Simulation summary

crystal	symmetry	system	method	remark	result	experiment
Al7 As6 Ga1 P2	Pm, no. 6	(100) biaxial strain, ε∥ = +2%, ε⊥ = 0	r²SCAN	-	reciprocal of the direction-averaged inverse hole effective mass 0.281 m_e; E_strain 9.977 meV per atom; direction-averaged in-plane stress σip (positive for tension) 3.476 GPa	-
orthorhombic perovskite lanthanum indate	-	(001) biaxial strain, ε = +1.2%	PBEsol	-	reciprocal of the direction-averaged inverse hole effective mass 1.112 m_e; E_strain 2.456 meV per atom; direction-averaged in-plane stress σip (positive for tension) 2.504 GPa	-
Cd3 S1 Se3 Te1 Zn2	Cm, no. 8	-	BEEF-vdW	-	reciprocal of the direction-averaged inverse hole effective mass 0.525 m_e	-
perovskite YGaO3	-	-	r²SCAN	-	reciprocal of the direction-averaged inverse hole effective mass 1.214 m_e	-
Hf3 N8 Si3	C2, no. 5	-	AM05	doubtful	reciprocal of the direction-averaged inverse hole effective mass 1.373 m_e	-
strontium stannate (SrSnO3)	Imma, no. 74	+2.4% axial strain in the [010] direction	PBEsol	doubtful	reciprocal of the direction-averaged inverse hole effective mass 1.665 m_e	-
bromine pentafluoride (BrF5)	Cmc2_1, no. 36	-	rev-vdW-DF2	doubtful: two programs disagree under rev-vdW-DF2	reciprocal of the direction-averaged inverse hole effective mass 1.987 m_e	-
Hg1 Mg1 S2	P3m1, no. 156	-	rSCAN	-	reciprocal of the direction-averaged inverse hole effective mass 0.407 m_e	-
Cd3HgS4	Pmm2	-	LDA	-	reciprocal of the direction-averaged inverse hole effective mass 0.165 m_e	-
selenium (Se)	C222_1, no. 20	-3% axial strain in the [010] direction	LDA	doubtful: it relaxed to a cell whose proportions differ from the given one's by over 8%	reciprocal of the direction-averaged inverse hole effective mass 0.573 m_e; E_strain 1.145 meV per atom; axial stress under uniaxial loading (tensile positive) -0.527 GPa	unstrained Se (trigonal, P3121): hole mass 1.4 m_e (density-of-states)
Au1 S3 Sc1 Sn1	Cmcm, no. 63	-	PBEsol	doubtful: the gap is so narrow that the bands may be inverted	reciprocal of the direction-averaged inverse hole effective mass 0.371 m_e	-
C20H20S2	P-1, no. 2	2 GPa	r2SCAN+D3(BJ)	doubtful	reciprocal of the direction-averaged inverse hole effective mass 2.031 m_e	-
orthorhombic bismuth selenide	Pnma, no. 62	-1.5% axial strain in the [010] direction	PBEsol	doubtful	reciprocal of the direction-averaged inverse hole effective mass 1.169 m_e	unstrained Bi2Se3 (R-3m): hole mass 0.125 m_e
Al2 B1 Cu4 In1 S8	C2, no. 5	(001) biaxial strain, ε = -1%	PBEsol	-	reciprocal of the direction-averaged inverse hole effective mass 0.757 m_e; E_strain 1.906 meV per atom; direction-averaged in-plane stress σip (positive for tension) -1.609 GPa	-
Ag1 Al1 Te4 Zn2	I-42m, no. 121	-	r2SCAN+rVV10	-	reciprocal of the direction-averaged inverse hole effective mass 0.291 m_e	-
Ba2 Bi1 O9 Sc1 Ti2	Cmmm, no. 65	-	optB88-vdW	doubtful	reciprocal of the direction-averaged inverse hole effective mass 1.338 m_e	-